hexagonal Au₂Bi₃ (P6₃/mmc, #194) was studied in DFT-PBEsol, where its lowest ω_opt(Γ) (< 0 if imaginary) equals 28.57 1/cm.

The (101̄0) surface plane of hexagonal TiNbGe (P6̄2m, #189) (17.8 Å thick) was studied in BEEF-vdW (remark: doubtful: it includes the strain energy of another functional's geometry), where its γ_surf equals 2.24 J/m2.

The (110) surface plane of tetragonal ScZr₄N₅ (I4/m, #87) (15.2 Å thick) was studied in DFT-r2SCAN, where its calculated electronic band gap equals 0.00 eV.

The (100) surface plane of tetragonal BaSn₂Ge₂ (I4/mmm, #139) (7.4 Å thick) was studied in DFT-HSE06, where its WF equals 3.54 eV.